{"compound": "ordered PtS₀.₈Se₁.₂", "space_group": "P-3m1", "system": "neutral Se on the Pt site (site 1 of 3), 45-site supercell, all Δμ = 0 relative to the elemental phases", "method": "rVV10", "defect formation energy [eV]": 1.49}
{"compound": "Y₃Ni₇Ge₄", "space_group": "C2/m", "system": "neutral Y monovacancy (site 2 of 2), 28-site supercell, all Δμ = 0 relative to the elemental phases", "method": "DFT (LDA)", "remark": "doubtful: it includes the strain energy of another functional's geometry", "defect formation energy [eV]": 4.68}